DFT results

| Formula | Space group | System | Method | Remark | Result |
|---|---|---|---|---|---|
| NiFe4Mn (010) surface | No. 38 | 8.5 Å film | DFT-r2SCAN | - | electronic DOS in a window of about ±0.2 eV centered on the Fermi energy 0.697 states/eV per atom; spin polarisation near the Fermi level -58.81 %; maximum local spin moment 4.146 Bohr magnetons |
| Ru2LaSi2N | No. 139 | - | r2SCAN+SOC | - | electronic DOS in a window of about ±0.2 eV centered on the Fermi energy 0.239 states/eV per atom |
| CoPt2Pd2 | I4/mmm | (110) surface, 5.7 Å film | DFT-r2SCAN | - | electronic DOS in a window of about ±0.2 eV centered on the Fermi energy 1.072 states/eV per atom; spin polarisation near the Fermi level -39.48 %; maximum local spin moment 2.341 Bohr magnetons |
| Cu2MgCaP2 | No. 164 | - | DFT (LDA) | - | electronic DOS in a window of about ±0.2 eV centered on the Fermi energy 0.097 states/eV per atom |
| Zn6Ca5Sr (100) surface | No. 65 | 7.8 Å film | rev-vdW-DF2 | - | electronic DOS in a window of about ±0.2 eV centered on the Fermi energy 0.909 states/eV per atom |
| CuYAs2 (100) surface | No. 139 | 5.8 Å film | GAM | - | electronic DOS in a window of about ±0.2 eV centered on the Fermi energy 0.554 states/eV per atom |
| CuScY | - | (110)-cut slab, about 12 Å thick (on the ordered crystal's own axes), with Pd for the outermost Cu | DFT-PBEsol | - | electronic DOS in a window of about ±0.2 eV centered on the Fermi energy 1.250 states/eV per atom; spin polarisation near the Fermi level 5.15 %; maximum local spin moment 0.096 Bohr magnetons |
| Sc2RhZn | Fm-3m | (110) surface, 6.9 Å film | DFT-HSE06 | - | electronic DOS in a window of about ±0.2 eV centered on the Fermi energy 0.553 states/eV per atom |
| PdPtTe3Se | No. 156 | nanosheet, 2 layers | MS-B86bl | - | electronic DOS in a window of about ±0.2 eV centered on the Fermi energy 0.466 states/eV per atom |
| AlRh2Mg2 (100) surface | No. 127 | 12.6 Å film | DFT-PBEsol | - | electronic DOS in a window of about ±0.2 eV centered on the Fermi energy 0.422 states/eV per atom |
| Ni3Ti2Si4 (11-20) surface | No. 164 | 3.8 Å film | DFT-r2SCAN | - | electronic DOS in a window of about ±0.2 eV centered on the Fermi energy 0.721 states/eV per atom |
| Ga3PtMg3Ge2 (10-10) surface | No. 189 | 17.5 Å film | BEEF-vdW | - | electronic DOS in a window of about ±0.2 eV centered on the Fermi energy 0.286 states/eV per atom |
| RuMg3 (100) surface | No. 139 | 10.2 Å film | DFT-HSE06 | doubtful: the cell's symmetry or starting geometry may have kept it from a lower structure | electronic DOS in a window of about ±0.2 eV centered on the Fermi energy 0.525 states/eV per atom |
| CoFe4Si | - | (101)-cut slab, about 11 Å thick (on the ordered crystal's own axes) | AM05 | - | electronic DOS in a window of about ±0.2 eV centered on the Fermi energy 0.736 states/eV per atom; spin polarisation near the Fermi level -25.06 %; maximum local spin moment 3.078 Bohr magnetons |
| AlGa2Zr6 | - | (10-10)-cut slab, about 13 Å thick (on the ordered crystal's own axes), with In for the outermost Ga | DFT-HSE06 | - | electronic DOS in a window of about ±0.2 eV centered on the Fermi energy 0.882 states/eV per atom |
| NpAs2 (100) surface | No. 129 | 7.8 Å film | DFT-PBEsol | - | electronic DOS in a window of about ±0.2 eV centered on the Fermi energy 2.409 states/eV per atom; spin polarisation near the Fermi level 85.21 %; maximum local spin moment 3.242 Bohr magnetons |